DFT (r2SCAN) run on tetragonal Ag2 Ge1 Mg1 S4 (I-42m), (001) surface (remark: may be polar) finished: surface energy = 1.2 J/m2
DFT (r2SCAN) run on monoclinic B3 Cu1 S3 Se1 (C2/m), (100) surface (remark: may be polar) finished: surface energy = 0.6 J/m2